Computed values

[G0W0@r2SCAN] hexagonal Y₂O₂S [No. 164]: excess of the least direct gap over the band gap by G0W0 from r2SCAN = 0.10 eV